DFT results

HfSnSe4 (Imma, #74) was studied in PBE (remark: doubtful: it includes the strain energy of another functional's geometry), where its E_f equals -0.8 eV atom⁻¹. Within LDA, rock-salt strontium telluride (Fm-3m, #225) is found to have an average volume per atom of 35 Å³ per atom. Within PBEsol, rock-salt cesium fluoride (Fm-3m, #225) (+1% biaxial strain in the (001) plane) is found to have an E(ε) − E(0) of 0.794 meV per atom and an avg. in-plane stress (+ = tension) of 0.499 GPa. α-cesium perrhenate (I41/amd, #141) was studied in r2SCAN+rVV10 (remark: doubtful), where its direction-averaged hole mass m_h (harmonic mean) equals 3.324 m0. CsAu3Se2 (P-3m1, #164) was studied in MACE-MPA-0 (machine-learned potential), where its K_0 equals 7 GPa. Within PET-OMat-S (machine-learned potential), InGaBi2 (P4/mmm, #123) (+4.5% biaxial strain in the (001) plane, other dimensions held) (remark: doubtful: it relaxed to a cell whose proportions differ from the given one's by over 8%) is found to have an E(ε) − E(0) of 26.44 meV per atom and an avg. in-plane stress (+ = tension) of 2.993 GPa. Within SevenNet-l3i5 (machine-learned potential), BaSrPb2O6 (P4/mmm, #123) is found to have a minimum optical phonon frequency ω_min at the Γ point (imaginary modes negative) of -94.85 cm⁻¹. Within PET-OMat-S+D3(BJ) (machine-learned potential), BST50 (Fm-3m, #225) is found to have an average volume per atom of 12 Å³ per atom.